First-principles data

According to PET-OMAD-S (machine-learned potential), a sheet of MoSSe (-1% biaxial strain in its plane) (remark: without LO-TO splitting) has a highest optical phonon frequency at Γ of 426 1/cm.

According to PBE, TaMo in Pm-3m (+0.5% biaxial strain in the (111) plane) has an a-axis lattice constant of 3.234 Å, a crystal density of 13.59 g/cm3, an average nearest-neighbor distance of 2.781 Å, a shortest Ta nearest-neighbour distance of 2.781 Å, a largest Ta–ligand distance in the first coordination shell of 2.808 Å and an out-of-plane strain normal to (111) of -0.579 %.

At the PBE+D3(BJ) level, 4Hb-TaSe2 in P63/mmc (-2.4% biaxial strain in the (0001) plane) shows an out-of-plane strain normal to (0001) of 0.976 %.

At the PET-OMAD-S (machine-learned potential) level, BST50 in #123 shows a V/N of 12 A^3/atom.

According to HSEsol, a nanosheet of titanium trifluoride (in-plane ε_xx = ε_yy = +1%) (remark: doubtful: this k-mesh is coarse for a metal) has an ionization potential of 6.8 eV.

At the GFN1-xTB (tight binding) level, In2PAs in #115 shows a V/N of 27 A^3/atom.

At the r²SCAN level, W3Nb3C5 in #8 ((001)-plane biaxial strain: -0.8%) shows a V/N of 12 A^3/atom.

According to GW (G0W0 from PBE), Hf2Ba2N3F3 in #115 has a calculated minimum direct energy gap of 3.431 eV.